Formula	Symmetry	Method	Colour CIELAB (L*)	Colour CIELAB (a*)	Colour CIELAB (b*)	Colour CIELAB (C*)
BaCaMg	I4mm, No. 107	r2SCAN meta-GGA	80	3	7	8
CaPd2Zn9	P6/mmm, No. 191	r2SCAN meta-GGA	85	-1	7	7
CaRuIrGe2	I-4m2	r2SCAN meta-GGA	73	3	7	7
Au7V	Fm-3m, No. 225	r2SCAN meta-GGA	86	4	11	12
V3Mn	Pm-3n	r2SCAN meta-GGA	83	0.00	8	8
Ca3Ge4Pt2Rh2	Immm, No. 71	r2SCAN meta-GGA	79	-1	4	4
Ca2Si4YZn4	Immm, No. 71	r2SCAN meta-GGA	72	1	-4	4
AgAu2Y	Pmmn, No. 59	r2SCAN meta-GGA	84	0.00	10	10
Nb3ReTa4	P4/mmm, No. 123	r2SCAN meta-GGA	77	1	0.00	1
AsMg3Rh4	I4/mmm, No. 139	r2SCAN meta-GGA	79	0.00	2	2
Ca6AuZn5	Cmmm	r2SCAN meta-GGA	76	1	-1	1
Al3Hf3PtSi2	P-62m, No. 189	r2SCAN meta-GGA	79	-4	8	9
Fe5Ta4Ti	P4/mmm, No. 123	r2SCAN meta-GGA	78	1	0.00	1
pilsenite (Bi4Te3)	R-3m, No. 166	r2SCAN+rVV10	88	-3	-2	3
La4Sb2Te	I-42d, No. 122	r2SCAN+rVV10	57	0.00	-10	10
GaPd2Ta	P4/mmm, No. 123	r2SCAN meta-GGA	76	3	10	11
NiPtZnZr	F-43m, No. 216	r2SCAN meta-GGA	70	-1	-5	5
CoPt2Se6	C2/m, No. 12	r2SCAN+rVV10	72	-2	-2	3
Fe2Ni7	P-62m, No. 189	r2SCAN meta-GGA	85	0.00	1	1
Co4Rh5	I4/mmm, No. 139	r2SCAN meta-GGA	88	1	3	3
RhGeS3	P21/m	r2SCAN+rVV10	71	5	0.00	5
Ca4N8Nb3Zr	R-3m, No. 166	r2SCAN meta-GGA	57	-11	-9	14
GePd8Sb2	C2/m, No. 12	r2SCAN meta-GGA	79	1	6	6
AlGePd6	P4/mmm, No. 123	r2SCAN meta-GGA	85	-4	0.00	4
AgAl2Pd	P4/mmm, No. 123	r2SCAN meta-GGA	79	-1	-1	1
Ca3Zn3In	C2/m	r2SCAN meta-GGA	83	2	6	7
HfIr5Ta4	P4/mmm, No. 123	r2SCAN meta-GGA	75	-3	-6	6
Bi2GeLa7N2	I4/mmm, No. 139	r2SCAN+rVV10	68	-3	0.00	3
Au2BaP2Sr	P-3m1, No. 164	r2SCAN meta-GGA	70	0.00	-1	1
SnBiSb	P3m1	r2SCAN+rVV10	97	0.00	0.00	0.00
NaSnS2	R-3m	r2SCAN meta-GGA	56	-3	-9	9
PtRh3Te8	C2/m	r2SCAN+rVV10	80	-1	-1	1